Calculated properties

According to PBE0-D3(BJ), gaseous InH3 has a In-H distance (centre to ligand) of 1.725 Å, an intrinsic atomic orbital charge on the central In of 0.55 e and a Bader charge on the central In of 1.10 e.